{"formula": "orthorhombic intermetallic Sr3Mg2Sn9", "sg": "Immm", "xc": "r²SCAN", "reflectivity (450 nm) [%]": 65, "reflectivity (550 nm) [%]": 65, "reflectivity (633 nm) [%]": 64, "reflectivity (650 nm) [%]": 64}
{"formula": "triclinic barium lanthanum gallium telluride (Ba2LaGaTe5)", "sg": "P-1", "xc": "r2SCAN+rVV10 shifted to the HSE06 gap", "n(0)": 2.68, "electronic dielectric constant": 7.20, "real part of the complex refractive index at 589 nm": 3.07, "optical anisotropy Δn in the long-wavelength limit": 0.049, "Δn at 589 nm": 0.099, "direct-transition absorption onset at α = 1 × 10⁴ cm⁻¹ [eV]": 2.30}